DFT results

When TaMoS2Se2 in P3m1, trigonal (1.5 GPa) is calculated with r²SCAN, the density of states within about 0.2 eV of the Fermi level is 0.414 states/eV per atom.